When fluorine in an interstitial position (Fᵢ) in ceria (CeO₂) (μ_i = μ_i(pure element) for every species) is calculated with rev-vdW-DF2 with HSE06 band edges (remark: a lower state may be missing; not checked against measurements), the midgap formation energy is -1.41 eV and the lowest-formation-energy charge state at midgap is -1 e.
When substitutional aluminum (Al_Ge) in diamond-cubic Ge (μ_i = μ_i(pure element) for every species) is calculated with rev-vdW-DF2 with HSE06 band edges (remark: an unsure finite-size correction; not checked against measurements), the midgap formation energy is -0.04 eV and the lowest-formation-energy charge state at midgap is -1 e.
When Ca on C's site in 3C-SiC [F-43m] (with the pure elements as reservoirs) is calculated with r²SCAN with HSE06 band edges (remark: not converged with the cell's size; not checked against measurements), the midgap formation energy is 8.69 eV and the lowest-formation-energy charge state at midgap is 2 e.
When a platinum-on-molybdenum substitution (Pt_Mo) in 2H-MoS₂ [P6₃/mmc] (μ_i = μ_i(pure element) for every species) is calculated with r²SCAN+rVV10 with HSE06 band edges (remark: not checked against measurements), the midgap formation energy is 5.00 eV and the lowest-formation-energy charge state at midgap is -1 e.
We ran HSE06 on a beryllium-on-indium substitution (Be_In) in ZnInGaO₄ [R3m] (μ_i = μ_i(pure element) for every species) (remark: not checked against measurements) and found that its midgap formation energy is 1.13 eV, its lowest-formation-energy charge state at midgap is -1 e, its formation energy at the VBM for charge state +3 is -0.90 eV, its formation energy at the VBM for charge state +2 is -0.32 eV, its formation energy at the VBM for charge state +1 is 0.49 eV and its formation energy at the VBM for charge state -1 is 2.65 eV.
When a chromium-on-cadmium substitution (Cr_Cd) in cadmoselite (CdSe) (μ_i = μ_i(pure element) for every species) is calculated with rev-vdW-DF2 with HSE06 band edges (remark: not checked against measurements), the midgap formation energy is 1.15 eV and the lowest-formation-energy charge state at midgap is 1 e.
We ran HSE06 on a zirconium-on-silicon substitution (Zr_Si) in β-Si₃N₄ (μ_i = μ_i(pure element) for every species) (remark: a hybrid suits this metal reservoir poorly; not checked against measurements) and found that its midgap formation energy is 0.79 eV, its lowest-formation-energy charge state at midgap is 0.00 e, its formation energy at the VBM for charge state 0 is 0.79 eV, its formation energy at the VBM for charge state -1 is 5.27 eV, its formation energy at the VBM for charge state -2 is 10.36 eV and its formation energy at the VBM for charge state -4 is 21.23 eV.
We ran HSE06 on a germanium-on-beryllium substitution (Ge_Be) in wurtzite BeO [P6₃mc] (μ_i = μ_i(pure element) for every species) (remark: not checked against measurements) and found that its midgap formation energy is 8.04 eV, its lowest-formation-energy charge state at midgap is 2 e, its formation energy at the VBM for charge state +2 is -1.52 eV, its formation energy at the VBM for charge state 0 is 8.55 eV, its formation energy at the VBM for charge state -1 is 15.90 eV and its formation energy at the VBM for charge state -2 is 23.56 eV.
When a potassium-on-zirconium substitution (K_Zr) in monoclinic ZrO₂ [P2₁/c] (μ_i = μ_i(pure element) for every species) is calculated with HSE06 (remark: a hybrid suits this metal reservoir poorly; not checked against measurements), the midgap formation energy is 9.52 eV, the lowest-formation-energy charge state at midgap is -3 e, the formation energy at the VBM for charge state +1 is 11.98 eV, the formation energy at the VBM for charge state 0 is 12.63 eV, the formation energy at the VBM for charge state -1 is 14.00 eV and the formation energy at the VBM for charge state -3 is 17.42 eV.
We ran HSE06 on P on Ti's site in Pb2ZrTiO6 [R3m] (with the pure elements as reservoirs) (remark: a hybrid suits this metal reservoir poorly; not checked against measurements) and found that its midgap formation energy is 4.91 eV, its lowest-formation-energy charge state at midgap is 1 e, its formation energy at the VBM for charge state +1 is 2.95 eV and its formation energy at the VBM for charge state -1 is 8.41 eV.
We ran r²SCAN with HSE06 band edges on interstitial K in α-Al2O3 [R-3c] (with the pure elements as reservoirs) (remark: a lower state may be missing; not checked against measurements) and found that its midgap formation energy is 9.56 eV and its lowest-formation-energy charge state at midgap is 1 e.
We ran r²SCAN with HSE06 band edges on N on S's site in zinc-blende CdS [F-43m] (with the pure elements as reservoirs) (remark: not checked against measurements) and found that its midgap formation energy is 3.85 eV and its lowest-formation-energy charge state at midgap is -1 e.
We ran r²SCAN with HSE06 band edges on O on Si's site in diamond cubic Si [Fd-3m] (with the pure elements as reservoirs) (remark: not checked against measurements) and found that its midgap formation energy is -0.46 eV and its lowest-formation-energy charge state at midgap is 0.00 e.
When an antimony-on-aluminum substitution (Sb_Al) in Al₇BN₈ [Cm] (chemically ordered alloy, 4b position with a first shell of 4 N at a mean radius of 1.90 Å, growth most favourable to this defect, μ − μ_element = 0 eV for Sb and -2.23 eV for Al) is calculated with r²SCAN with HSE06 band edges (remark: the host itself is unstable; the chemical potentials are unsure; not checked against measurements), the midgap formation energy is 3.76 eV.
When C on As's site in CuAu-ordered GaAlAs2 [P-4m2] (an ordered alloy, with the pure elements as reservoirs) is calculated with rev-vdW-DF2 with HSE06 band edges (remark: not checked against measurements), the midgap formation energy is 1.68 eV and the lowest-formation-energy charge state at midgap is -1 e.
We ran rev-vdW-DF2 with HSE06 band edges on Si on Ga's site in GaAl7N8 [Cm] (an ordered alloy, with the pure elements as reservoirs) (remark: not checked against measurements) and found that its midgap formation energy is -1.43 eV and its lowest-formation-energy charge state at midgap is 1 e.
When substitutional rhenium (Re_C) in cubic diamond (C) (μ_i = μ_i(pure element) for every species) is calculated with HSE06 (remark: a hybrid suits this metal reservoir poorly; not checked against measurements), the midgap formation energy is 12.51 eV, the lowest-formation-energy charge state at midgap is 0.00 e, the formation energy at the VBM for charge state +1 is 10.97 eV and the formation energy at the VBM for charge state 0 is 12.51 eV.
When a phosphorus-on-aluminum substitution (P_Al) in YAG (Y₃Al₅O₁₂) (24d site, coordinated by 4 O at 1.77 Å on average, elemental reservoirs) is calculated with rev-vdW-DF2 with HSE06 band edges (remark: not checked against measurements), the midgap formation energy is 2.19 eV and the lowest-formation-energy charge state at midgap is 2 e.
We ran rev-vdW-DF2 with HSE06 band edges on arsenic in an interstitial position (Asᵢ) in ferroelectric LiNbO₃ (μ_i = μ_i(pure element) for every species) (remark: a lower state may be missing; an unsure finite-size correction; the guest may have taken a host atom's site; not checked against measurements) and found that its midgap formation energy is -0.16 eV and its lowest-formation-energy charge state at midgap is 5 e.
We ran r²SCAN+rVV10 with HSE06 band edges on a lanthanum-on-aluminum substitution (La_Al) in AlSb [F-43m] (μ_i = μ_i(pure element) for every species) (remark: not checked against measurements) and found that its midgap formation energy is 0.05 eV and its lowest-formation-energy charge state at midgap is 0.00 e.
When N on O's site in HfZrO4 [Cmmm] (on the 4g site with 1 Hf + 2 Zr neighbours at a mean 2.10 Å, with the pure elements as reservoirs) is calculated with HSE06 (remark: not checked against measurements), the midgap formation energy is 4.70 eV, the lowest-formation-energy charge state at midgap is -1 e, the formation energy at the VBM for charge state 0 is 5.50 eV and the formation energy at the VBM for charge state -1 is 7.36 eV.
We ran r²SCAN with HSE06 band edges on an antimony-on-boron substitution (Sb_B) in zinc-blende BP [F-43m] (μ_i = μ_i(pure element) for every species) (remark: not converged with the cell's size; an unsure finite-size correction; not checked against measurements) and found that its midgap formation energy is 6.45 eV and its lowest-formation-energy charge state at midgap is 2 e.
When Ga on W's site in 2H-WSe2 [P63/mmc] (with the pure elements as reservoirs) is calculated with rev-vdW-DF2 with HSE06 band edges (remark: not checked against measurements), the midgap formation energy is 3.46 eV and the lowest-formation-energy charge state at midgap is -1 e.
When an arsenic-on-titanium substitution (As_Ti) in tausonite (SrTiO₃) (μ_i = μ_i(pure element) for every species) is calculated with r²SCAN with HSE06 band edges (remark: not checked against measurements), the midgap formation energy is 5.63 eV and the lowest-formation-energy charge state at midgap is 1 e.